rhombohedral BiSb3Te6 (R3m, #160), temperature: 600, bands: hse06 by Boltzmann transport with scattering in proportion to the density of states (r2SCAN's bands fitted to HSE06's, with spin-orbit coupling) → undoped Seebeck coefficient at 600 K (scattering rate proportional to the DOS) 51 μV K⁻¹
rhombohedral Bi2SnTe4 (R-3m, #166), temperature: 600, bands: hse06 by Boltzmann transport with scattering in proportion to the density of states (r2SCAN's bands fitted to HSE06's, with spin-orbit coupling) → undoped Seebeck coefficient at 600 K (scattering rate proportional to the DOS) 68 μV K⁻¹
orthorhombic LaRhSe3 (Pnma, #62), temperature: 600, bands: hse06 by Boltzmann transport with scattering in proportion to the density of states (r2SCAN's bands fitted to HSE06's, with spin-orbit coupling) → undoped Seebeck coefficient at 600 K (scattering rate proportional to the DOS) 482 μV K⁻¹
rhombohedral PbSnTe2 (R-3m, #166), temperature: 600 by scattering in proportion to the density of states in r2SCAN with spin-orbit coupling → undoped Seebeck coefficient at 600 K (scattering rate proportional to the DOS) -2 μV K⁻¹
cubic RhSbTe (P213, #198), temperature: 600, bands: hse06 by Boltzmann transport with scattering in proportion to the density of states (r2SCAN's bands fitted to HSE06's, with spin-orbit coupling) → undoped Seebeck coefficient at 600 K (scattering rate proportional to the DOS) 457 μV K⁻¹
rhombohedral ordered PbTe0.5S0.5 (R-3m, #166), temperature: 600, bands: hse06 by Boltzmann transport with scattering in proportion to the density of states (r2SCAN's bands fitted to HSE06's, with spin-orbit coupling) → undoped Seebeck coefficient at 600 K (scattering rate proportional to the DOS) 57 μV K⁻¹